Computed values

We ran r²SCAN on Cu2HfTe2S (space group No. 12) and found that its mean longitudinal polar phonon is 21 meV.